DFT results

With Boltzmann equation in PET-MAD, on a structure that the potential relaxed and DFT didn't, with La's mass set to 209, we obtain for La2SO6 [C2/c, No. 15] (temperature: 300, mass of: La, mass: 209.0) a mean phonon thermal conductivity at 300 K from ML-potential Boltzmann transport with mass substitution on one element of 2.90 W/(m·K), a largest principal value of the MLIP-BTE lattice thermal conductivity tensor at 300 K after mass substitution on one element of 3.50 W/(m·K), a lowest directional κ_L at 300 K from the phonon Boltzmann transport equation using a machine-learning interatomic potential, with one element's mass modified of 1.81 W/(m·K), a ratio of κ_ph along the most conductive direction to that along the least conductive at 300 K with one element assigned a different mass (Boltzmann transport, ML force field) of 1.93, an average κ_L at 300 K without isotope scattering (MLIP, BTE, one element's mass altered) of 2.92 W/(m·K) and an average fractional linewidth Γ/ω at T = 300 K from the ML-potential phonon BTE with a fictitious mass for one atomic species of 2.50 %.

Calculations on MgTe [F-43m] (temperature: 300, mass of: Mg, mass: 112.4) with Boltzmann equation in PET-MAD, on a structure that the potential relaxed and DFT didn't, with Mg's mass set to 112.4 yield a mean phonon thermal conductivity at 300 K from ML-potential Boltzmann transport with mass substitution on one element of 9.57 W/(m·K), a largest principal value of the MLIP-BTE lattice thermal conductivity tensor at 300 K after mass substitution on one element of 9.57 W/(m·K), a lowest directional κ_L at 300 K from the phonon Boltzmann transport equation using a machine-learning interatomic potential, with one element's mass modified of 9.57 W/(m·K), a ratio of κ_ph along the most conductive direction to that along the least conductive at 300 K with one element assigned a different mass (Boltzmann transport, ML force field) of 1.00, an average κ_L at 300 K without isotope scattering (MLIP, BTE, one element's mass altered) of 10.03 W/(m·K) and an average fractional linewidth Γ/ω at T = 300 K from the ML-potential phonon BTE with a fictitious mass for one atomic species of 1.20 %.

Calculations on GeSb2Te4 [R-3m] (temperature: 300, grain: 20, mass of: Ge, mass: 24.3) with Boltzmann equation in PET-MAD, on a structure that the potential relaxed and DFT didn't, with Ge's mass set to 24.3 yield a mean phonon thermal conductivity at 300 K from ML-potential Boltzmann transport with mass substitution on one element of 1.30 W/(m·K), a largest principal value of the MLIP-BTE lattice thermal conductivity tensor at 300 K after mass substitution on one element of 1.73 W/(m·K), an average κ_L at 300 K without isotope scattering (MLIP, BTE, one element's mass altered) of 1.30 W/(m·K), an average fractional linewidth Γ/ω at T = 300 K from the ML-potential phonon BTE with a fictitious mass for one atomic species of 5.50 %, a relative coherence contribution to the lattice thermal conductivity at 300 K (BTE, machine-learned potential, mass of one element modified) of 19.55 % and a 4ph share of the total scattering rate of heat-carrying phonons at 300 K (phonon BTE with an ML potential, mass substitution on one element) of 9.9 %.